Relaxed structures from a DFT study of the reaction (CH3)2NNH2* → N(CH3)2* + NH2* on Mo(110) precovered with 8.0 Cl per nm²

They can include metastable forms and reference structures, such as a clean host or a free molecule. Learned potentials proposed many of the starting structures, and made any amorphous part.

A slab (Cl9Mo64), relaxed in rev-vdW-DF2 with the first 32 atoms held:
73
Lattice="10.9074 0 0 -3.6358 10.2836 0 0 0 25" pbc="T T F"
Mo 0 0 6
Mo 2.727 0 6
Mo 5.454 0 6
Mo 8.181 0 6
Mo -0.909 2.571 6
Mo 1.818 2.571 6
Mo 4.545 2.571 6
Mo 7.272 2.571 6
Mo -1.818 5.142 6
Mo 0.909 5.142 6
Mo 3.636 5.142 6
Mo 6.363 5.142 6
Mo -2.727 7.713 6
Mo 0 7.713 6
Mo 2.727 7.713 6
Mo 5.454 7.713 6
Mo 0.909 1.285 8.226
Mo 3.636 1.285 8.226
Mo 6.363 1.285 8.226
Mo 9.089 1.285 8.226
Mo 0 3.856 8.226
Mo 2.727 3.856 8.226
Mo 5.454 3.856 8.226
Mo 8.181 3.856 8.226
Mo -0.909 6.427 8.226
Mo 1.818 6.427 8.226
Mo 4.545 6.427 8.226
Mo 7.272 6.427 8.226
Mo -1.818 8.998 8.226
Mo 0.909 8.998 8.226
Mo 3.636 8.998 8.226
Mo 6.363 8.998 8.226
Mo 5.45 0.018 10.432
Mo -0.904 2.579 10.436
Mo 4.556 2.569 10.445
Mo 6.368 5.131 10.447
Mo 9.071 5.139 10.432
Mo 0.002 7.711 10.446
Mo 4.538 10.276 10.435
Mo 2.716 0.009 10.456
Mo 1.815 2.567 10.5
Mo 7.266 2.574 10.472
Mo 0.9 5.158 10.461
Mo 3.614 5.156 10.487
Mo 2.709 7.716 10.461
Mo 5.456 7.716 10.5
Mo 8.168 7.719 10.455
Mo -3.634 10.282 10.534
Mo -0.869 6.454 12.549
Mo 0.897 8.951 12.548
Mo 6.378 1.23 12.57
Mo 9.021 1.333 12.643
Mo 2.802 3.836 12.57
Mo 8.237 3.86 12.571
Mo 4.588 6.362 12.569
Mo 0.903 1.325 12.655
Mo 3.624 1.285 12.679
Mo 5.382 3.905 12.71
Mo -0.047 3.953 12.656
Mo 7.269 6.438 12.68
Mo -1.841 9.014 12.694
Mo 3.528 9.009 12.656
Mo 6.322 8.99 12.655
Mo 1.786 6.448 12.916
Cl 2.22 0.451 14.606
Cl 5.228 2.012 14.588
Cl -0.502 2.284 14.555
Cl 1.681 4.558 14.617
Cl 7.109 4.679 14.587
Cl 3.533 7.179 14.617
Cl 0.226 7.553 14.603
Cl 7.582 8.038 14.608
Cl 4.948 9.995 14.554
